formula & space group & system & functional & electron affinity [eV] & measured \\
\hline
rhombohedral scandium oxide (Sc$_2$O$_3$) & R$\bar{3}$c & (0001) facet, film thickness 4.8 Å & DFT-HSE06 & 1.3 & - \\
antimony trisulfide (Sb$_2$S$_3$) & - & isolated sheet & PBE+D3 & 5.0 & - \\
monoclinic In$_3$PAsSb(010) slab & Cm & film thickness 8.7 Å & DFT-PBEsol & 3.9 & - \\
moganite (silica) & - & (001) facet, film thickness 3.4 Å & WC & 3.6 & SiO2 (phase not stated): electron affinity = 0.9 eV \\
TlAs & - & thin (110)-oriented layer, thickness: approx. 9 Å & r2SCAN+D3(BJ) & 4.5 & - \\
cubic CsRbGeF$_6$(110) slab & F$\bar{4}$3m & film thickness 12.7 Å & DFT (LDA) & 2.8 & - \\
1T-hafnium diselenide & - & isolated sheet, number of layers: 2 & DFT-PBE & 5.0 & - \\
LiCaGaAs2 & P3m1 & (11-20) surface, 8.3 Å film & DFT (LDA) & 3.8 & - \\
Pb5SeTe4 & I4/mmm & (110) surface, 6.4 Å film & DFT-PBE & 3.2 & - \\
monoclinic GaAl$_4$P$_4$As(010) slab & Cm & film thickness 3.9 Å & DFT (LDA) & 4.0 & - \\
tetragonal Cd$_2$HgTe$_3$(100) slab & I$\bar{4}$m2 & film thickness 7.1 Å & r2SCAN+D4 & 4.0 & - \\
double perovskite MgLa$_2$TiO$_6$(010) slab & - & film thickness 5.6 Å & DFT-PBEsol & 1.9 & - \\